## germanium-doped tetragonal ZrO₂ (P42/nmc) with 3.12% of cation sites taken by Ge and 1.56% of O sites empty without charge compensation, stress-free, one quasi-random Zr31GeO63 cell
hybrid DFT (HSE06) results
remark: the same calculation in r2SCAN+rVV10 missed its lab check
⟨ε^S⟩, static relative permittivity: 48.1
minimum principal static dielectric constant (clamped, constant strain): 19.9
intermediate principal static dielectric constant at constant strain: 60.4
highest principal component of the static clamped-strain permittivity: 64.0

## the gas-phase dissociative electron attachment e⁻ + GeF4(NCMe) → GeF4⁻ + MeCN, NCMe: acetonitrile
B2GP-PLYP-D3(BJ)//ωB97X-D3(BJ) results
remark: not checked against measurements
thermodynamic threshold (T = 0 K): -1.06 eV

## CH₂CH(C)C(CCH)CHC* → CH₂CHC(CCH)CHC* + C* on Ru(10-15)
RPBE//rev-vdW-DF2 results
forward barrier E_a,fwd, referenced to the adsorbed reactant: 0.25 eV

## ZnInGaO4 in R3m, Ce on In's site
DD-RSH-CAM results
remark: not checked against measurements
free-to-bound emission linewidth at room temperature (hole capture in charge state 0): 0.73 eV